{"compound": "uncovered (110) face of molybdenum", "system": "surface Mo atom (bonded to H and 10 Mo, and to Si of the adsorbate; level with the adsorbate-free surface's top heavy atom; one of 2 alike) beside intact adsorbed SiH3(NEt2), θ = 0.89 nm⁻²", "method": "RPBE ΔSCF on r2SCAN+rVV10 geometries", "remark": "its lab check passed, but had no case like this; at best metastable, as a reacted form is lower", "core-level Mo 3d5/2 binding energy (from the Fermi level, calibrated to one measured line) [eV]": 227.64, "core-level Mo 3d5/2 binding-energy shift (relative to the substrate's own line) [eV]": -0.26}